Calculated properties

compound  symmetry  case  functional  remark  result
a-InTe4  -  -  r²SCAN  -  dielectric constant κ (static) 30.455
Ba4OCl6 (barium oxide chloride)  P63mc  n-type conduction  HSE06 + spin-orbit coupling  -  maximum power factor per unit relaxation time (PF/τ) for Seebeck magnitudes ≥ 100 μV/K at 300 K 3.1 ×10¹⁰ W/(m K² s); maximum power factor per unit relaxation time (PF/τ) for Seebeck magnitudes ≥ 100 μV/K at 600 K 12 ×10¹⁰ W/(m K² s)
Os2SrF11  I4/mcm  -  r²SCAN  -  V_zz(Os) -17.7 ×10²¹ V/m²; EFG asymmetry parameter η at the Os site 0.96
TaN contact to InP(001)  -  -  r²SCAN  -  interfacial energy γ 0.93 J/m^2
HgAg2SiTeS3  Cm  -  r2SCAN+rVV10  -  EFG asymmetry parameter η at the Si site 0.06
Ni4AuGa3  P4/mmm  -  r²SCAN  -  V_zz(Au) -9.57 ×10²¹ V/m²; EFG asymmetry parameter η at the Au site 0.00
ZnPtPd  I4mm  -  r²SCAN  -  V_zz(Pt) 5.84 ×10²¹ V/m²; EFG asymmetry parameter η at the Pt site 0.00
PbHgEu  P63mc  -  r²SCAN  -  V_zz(Hg) 8.25 ×10²¹ V/m²; EFG asymmetry parameter η at the Hg site 0.03
Sn2CuNi9  P4/mmm  -  r2SCAN + spin-orbit coupling  -  magneto-crystalline anisotropy energy density K_MCA 0.11 MJ/m³; magnetocrystalline anisotropy energy 0.020 meV per magnetic atom; magnetocrystalline anisotropy field μ₀H_A 1.2 T; magnetic hardness parameter √(K/(μ₀M_s²)) 1.58; theoretical (BH)_max 11 kJ/m³
SrBiO2Br  Cmcm  Sr on Bi's site, in the growth that favours it most  r2SCAN with HSE06 band edges  further charges may be stable  formation energy with the Fermi level at midgap -0.21 eV
Co7Pt3  C2/m  -  r2SCAN + spin-orbit coupling  -  magneto-crystalline anisotropy energy density K_MCA 0.96 MJ/m³; magnetocrystalline anisotropy energy 0.11 meV per magnetic atom; magnetocrystalline anisotropy field μ₀H_A 1.7 T; magnetic hardness parameter √(K/(μ₀M_s²)) 0.78; theoretical (BH)_max 395 kJ/m³
Cu3NbS4(110) [P-43m]/MgF2(100) [P42/mnm]  -  -  r2SCAN+rVV10  -  ideal work of separation 0.32 J/m^2